First-principles data

When an intermetallic FeNi5Ga2(100) slab (I4/mmm, tetragonal) (9.2-Å-thick slab) is calculated with r2SCAN (remark: doubtful), the spin polarisation near the Fermi level is -42.25 %.
When the (100) surface of Mo4Cr3 (I4/mmm) (4.5 Å film) is calculated with r2SCAN, the work function is 4.0 eV.
When an intermetallic Mg3Y2Cu(10-10) slab (P6_3/mmc, hexagonal) (5.1-Å-thick slab) is calculated with SG4 (remark: doubtful: it includes the strain energy of another functional's geometry), the surface energy σ is 1.0 J/m².
When an intermetallic SrMg5Pd2(010) slab (Immm, orthorhombic) (4.1-Å-thick slab) is calculated with r2SCAN, the work function is 3.1 eV.